First-principles data

## brookite TiO2 (Pbca), (010) surface, 4.6 Å film
PBEsol results
electron affinity (EA): 4.70 eV
lab value: TiO2 (phase not stated): electron affinity = 3.9 eV

## Cd2Na5As3 (I4/mmm)
rSCAN results
average DOS within approximately ±0.4 eV of the Fermi level: 0.048 states/eV per atom

## VTiGeSi3 (100) (C2), 6.2-Å-thick slab
PBEsol results
average nearest-neighbor distance ⟨d_NN⟩: 2.488 angstrom
slab thickness between the outermost nuclei: 4.470 angstrom
minimum atomic pair distance r_min: 2.386 angstrom

## Al2Ga6P7As (P3m1), P_Ga[0] (site 2 of 6), supercell size: 48 atoms
HSE06@PBE results
remark: doubtful
computed largest energy gap near the Fermi level: 0.603 eV